{"compound": "Ti2V2Co", "space_group": "#139", "method": "r²SCAN+rVV10", "incompressibility [GPa]": 162}
{"compound": "Sm2GeO2(BO3)2", "space_group": "#15", "method": "r2SCAN meta-GGA", "rigidity modulus [GPa]": 50, "tensile modulus [GPa]": 127}
{"compound": "UCr2Al20", "space_group": "#227", "method": "r2SCAN meta-GGA", "average energy of a set of vacancies [eV]": 0.71}
{"compound": "Ti3AlC2", "space_group": "#194", "system": "(20-21) surface", "method": "r2SCAN meta-GGA", "E_surf [J m⁻²]": 2.25}
{"compound": "scheelite-type BaMoO4", "space_group": "#88", "method": "r2SCAN meta-GGA", "magnetization M [μ_B/atom]": 0.00}
{"compound": "CaAg2SnSe4", "space_group": "#82", "method": "HSE06 hybrid DFT", "computed minimum direct energy gap [eV]": 1.57, "computed band gap including spin-orbit coupling [eV]": 1.50}
{"compound": "Ca3Cu8Sn4", "space_group": "#186", "system": "(10-10) surface, slab: large", "method": "RPBE", "RPBE ΔE_ads(*H) [eV]": -0.54, "RPBE ΔE_ads(*O) [eV]": -1.68, "RPBE adsorption energy difference E_ads(H) − E_ads(O) [eV]": 1.14}
{"compound": "Cd11Pt(CN2)12", "space_group": "C2/m", "system": "no spin", "method": "B3LYP", "E_f [eV per atom]": 0.12}
{"compound": "TlCu4Te3", "space_group": "P4/mmm", "system": "no spin", "method": "r2SCAN meta-GGA", "average volume per atom [Å^3/atom]": 28.3}
{"compound": "Pd4PbGeAs2", "space_group": "#44", "method": "r²SCAN+rVV10", "magnetization M [μ_B/atom]": 0.00}
{"compound": "BaAu2SnS4", "space_group": "#20", "method": "r2SCAN meta-GGA", "ρ [g/cm3]": 6.19, "formation energy with respect to competing phases [meV per atom]": -26, "E_coh per atom [eV per atom]": 3.90, "experiment": "density 6.418 g/cm³ (X-ray density)"}
{"compound": "Zr6Ni23", "space_group": "#225", "method": "r²SCAN+rVV10", "average volume per atom [Å^3/atom]": 12.6}